DFT results

| compound | case | method | remark | infrared intensity per cell for polarization perpendicular to the surface [km/mol] |
|---|---|---|---|---|
| hydroxylated α-cristobalite SiO<sub>2</sub>(101) (single silanols, 4.9 OH/nm²) | band of the rock of NH2 bonded to N and Ru (mixed with the twist of NH2 bonded to N and Ru; one mode per cell) at the reacting site after the step O-Ru(EtCp)* + N2H4 → O-Ru(NHNH2)* + EtCpH (earlier: Ru(EtCp)(dmpd) binds at O-H and loses dmpd as Hdmpd; dmpd = 2,4-dimethylpentadienyl), cell area 1.6 nm² | r2SCAN+rVV10 | not checked against measurements; the product may have lower forms; less sure, as it couples to atoms that were held | 3.9 |
| bare (110)-oriented Mo | band of the symmetric Mo-C stretch of C bonded to three Mo, O and Ru (mixed with the skeletal bend at C bonded to three Mo, O and Ru; symmetric Ru-C stretch of C bonded to three Mo, O and Ru; the higher in wavenumber of 2 such; one mode per cell) at the reacting site after the step Ru(dmbd)(CO)3 → Ru(dmbd)(CO)2* + CO* (dmbd = 2,3-dimethylbutadiene), cell area 1.1 nm² | PBEsol | not checked against measurements; the product may have lower forms | 13 |
| otherwise H-terminated Si(001)-2×1 | band of the Si-Cl stretch of Cl bonded to Si (one mode per cell) at the reacting site after the step BCl3(g) → BCl2* + Cl* (at the two atoms of one dimer (bare Si and bare Si)), cell area 2.4 nm² | PBEsol | not checked against measurements; the product may have lower forms | 17 |
| β-Si3N4(0001) with 6.0 NH2 and 6.0 NH per nm² | band of the wag of H bonded to two B (mixed with the twist of BH2 bonded to B and N; wag of BH2 bonded to B and N; one mode per cell) at the reacting site after the step N-H* + B2H6 → N-B2H5* + H2, 1.5 nm² cell | rev-vdW-DF2 | not checked against measurements; the product may have lower forms | 12 |